First-principles data

aqueous [Ru(C3H5NO2S)(H2O)3]⁺, octahedral, doublet, ligand bound by 1 amine N, 1 carboxyl O and 1 thiol S; ligand, in any protonation state: L-cysteinate by ωB97M-V/SMD//B3LYP-D4 with no outer waters -> E(HOMO) -8.491 eV, orbital energy of the possibly diffuse LUMO -0.912 eV, ΔG_solv (implicit solvent) -388.2 kJ/mol, dipole moment μ about the centre of mass 16.19 D
dication [Al(HSO₄)(H₂O)₅]²⁺ in water, octahedral, singlet, ligand bound by 1 sulfuryl O, protonated at sulfuryl O; ligand, in any protonation state: sulfate by ωB97M-V/SMD//B3LYP-D4 with no outer waters -> E(HOMO) -11.494 eV, orbital energy of the possibly diffuse LUMO 0.229 eV, ΔG_solv (implicit solvent) -1146.3 kJ/mol, dipole moment μ about the centre of mass 30.28 D
neutral complex [SnCl₂(H₂O)₂] in water, seesaw, S = 0 by ωB97M-V/SMD//B3LYP-D4 with no outer waters -> E(HOMO) -9.114 eV, orbital energy of the possibly diffuse LUMO 0.665 eV, ΔG_solv (implicit solvent) -104.9 kJ/mol, total dipole μ_tot 10.05 D
aqueous [In(C10H12N2O8)(H2O)2]⁻, dodecahedral, singlet, ligand bound by 2 amine N and 4 carboxyl O; ligand, in any protonation state: ethylenediaminetetraacetate by ωB97M-V/SMD//B3LYP-D4 with no outer waters -> E(HOMO) -9.474 eV, orbital energy of the possibly diffuse LUMO 0.500 eV, ΔG_solv (implicit solvent) -334.7 kJ/mol, dipole moment μ about the centre of mass 6.09 D
aqueous [Cu(C7H3NO4)(H2O)2], square pyramidal, doublet, ligand bound by 2 carboxyl O and 1 ring N; ligand, in any protonation state: dipicolinate by ωB97M-V/SMD//B3LYP-D4 with no outer waters -> E(HOMO) -9.963 eV, orbital energy of the possibly diffuse LUMO -0.577 eV, ΔG_solv (implicit solvent) -165.3 kJ/mol, total dipole μ_tot 6.31 D
aqueous [Ru(C2H4NO2)2(H2O)2]⁺, octahedral, doublet, ligand bound by 2 amine N and 2 carboxyl O; ligand, in any protonation state: glycinate by ωB97M-V/SMD//B3LYP-D4 with no outer waters -> E(HOMO) -9.604 eV, orbital energy of the possibly diffuse LUMO -0.905 eV, ΔG_solv (implicit solvent) -483.5 kJ/mol, dipole moment μ about the centre of mass 24.28 D
dication [Co(C₂H₃N₃)(H₂O)₅]²⁺ in water, octahedral, quartet, ligand bound by 1 ring N, protonated at ring N; ligand, in any protonation state: 1,2,3-triazole by ωB97M-V/SMD//B3LYP-D4 with no outer waters -> E(HOMO) -10.374 eV, orbital energy of the possibly diffuse LUMO 0.444 eV, ΔG_solv (implicit solvent) -812.7 kJ/mol, dipole moment μ about the centre of mass 4.47 D
aqueous species NbOF₄(OH)²⁻, singlet with an octahedral ligand arrangement by ωB97M-V/SMD//B3LYP-D4 with no outer waters -> E(HOMO) -10.673 eV, orbital energy of the possibly diffuse LUMO 0.975 eV, ΔG_solv (implicit solvent) -858.6 kJ/mol, dipole moment μ about the centre of mass 2.08 D
neutral complex [GeF₂(OH)₂(H₂O)₂] in water, singlet with an octahedral ligand arrangement by ωB97M-V/SMD//B3LYP-D4 with no outer waters -> E(HOMO) -11.369 eV, orbital energy of the possibly diffuse LUMO 0.485 eV, ΔG_solv (implicit solvent) -153.7 kJ/mol, total dipole μ_tot 11.53 D
aqueous species HfF₇³⁻, capped trigonal prismatic, singlet by ωB97M-V/SMD//B3LYP-D4 with no outer waters -> E(HOMO) -10.634 eV, orbital energy of the possibly diffuse LUMO 1.189 eV, ΔG_solv (implicit solvent) -1821.9 kJ/mol, dipole moment μ about the centre of mass 1.01 D
aqueous [Ti(SO4)2(H2O)4], pentagonal bipyramidal, singlet, ligand bound by 3 sulfuryl O; ligand, in any protonation state: sulfate by ωB97M-V/SMD//B3LYP-D4 with no outer waters -> E(HOMO) -10.470 eV, orbital energy of the possibly diffuse LUMO -0.937 eV, ΔG_solv (implicit solvent) -424.3 kJ/mol, total dipole μ_tot 30.02 D
neutral complex [As(OH)₃] in water, trigonal-pyramidal shape, multiplicity 1 by ωB97M-V/SMD//B3LYP-D4 with no outer waters -> E(HOMO) -9.867 eV, orbital energy of the possibly diffuse LUMO 1.275 eV, ΔG_solv (implicit solvent) -93.2 kJ/mol, total dipole μ_tot 6.51 D